Zn2SiO4 with an amorphous structure, reaction Zn-O + CH3OH → Zn-OCH3 + H-O of one molecule with one Zn-O bond, representative site with a 2.11 Å Zn–O bond, target Zn bound to 4 O, leaving O bound to 1 Si and 3 Zn inclined at 83°, 85° and 125° to the bond, pristine site without the molecule
functional: r2SCAN+rVV10
remark: a learned potential made the glass
Bader charge of the attacked Zn: 1.39 e
Bader charge of the leaving O: -1.49 e